When Mg<sub>2</sub>RhSi (space group No. 194) is calculated with MACE-MPA-0 (machine-learned potential), the K<sub>0</sub> is 98 GPa.